| Crystal | Symmetry | Theory | Volume [Å³/atom] |
|---|---|---|---|
| Co5Ni | P2/m | DFT (PBEsol) | 10.4 |